First-principles data

According to DFT-HSE06, a Ta substitutional on Zr adjacent to an interstitial H atom (Ta_Zr–H_i) in monoclinic zirconium dioxide [P21/c, no. 14] (charge -1, spin 1/2, about C1 symmetry, nucleus: Zr with 7 O at 2.07 to 2.26 Å, 3.53 Å from the atom with the most spin) (remark: hardly checked against measurements for such a metal; the isotropic part is numerically unsure by about 3 MHz; the isotropic part lacks core polarization) has an isotropic ⁹¹Zr hyperfine coupling a of -5.38 MHz.